Compound; Space group; Theory; Result; measured
La3S4; I-43d, no. 220; r²SCAN+rVV10; "density 5.46 g cm⁻³; ΔE vs. competing phases 14 meV/atom; cohesive energy per atom 6.06 eV atom⁻¹; N(E_F) 0.91 per eV per atom"; density = 5.34 g/cm³ (pycnometry), cohesive energy = 971.2 kcal/mol
Cu2BiO4; P2/m, no. 10; r²SCAN+U; net spin moment 0.00 μB/atom; -